Computed values

Ir (No. 225), one chlorine atom captured by a single vacancy, chlorine with 9 Ir in its first coordination shell
functional: RPBE on rescaled r²SCAN geometries
remark: not checked against measurements; the small cell strains the interstitial, raising its energy
vacancy trapping energy of interstitial chlorine neglecting zero-point energy (positive when trapping is favorable): 5.21 eV
trapping energy of interstitial chlorine at the vacancy (positive if trapping is favourable, including r2SCAN zero-point energy): 5.26 eV

Mo3Al (Pm-3n), Cl trapped at a vacancy of Mo, Cl next to 3 Al and 6 Mo
functional: RPBE on rescaled r²SCAN geometries
remark: not checked against measurements
vacancy trapping energy of interstitial chlorine neglecting zero-point energy (positive when trapping is favorable): 5.48 eV
trapping energy of interstitial chlorine at the vacancy (positive if trapping is favourable, including r2SCAN zero-point energy): 5.51 eV

TaN (No. 189), Cl bound to the Ta vacancy, lowest in energy of the symmetry-distinct Ta sites, Cl coordination: 1 Ta + 6 N
functional: r2SCAN
remark: not checked against measurements; the small cell strains the interstitial, raising its energy; includes the vacancy's move to another kind of site
vacancy trapping energy of interstitial chlorine neglecting zero-point energy (positive when trapping is favorable): 3.65 eV
E_bind(Cl_i–vacancy) incl. ZPE (attraction positive): 3.67 eV

Ni (No. 225), one chlorine atom captured by a single vacancy, ferromagnetic phase, 12 Ni in the first coordination shell of Cl
functional: RPBE
remark: not checked against measurements
vacancy trapping energy of interstitial chlorine neglecting zero-point energy (positive when trapping is favorable): 3.51 eV
E_bind(Cl_i–vacancy) incl. ZPE (attraction positive): 3.56 eV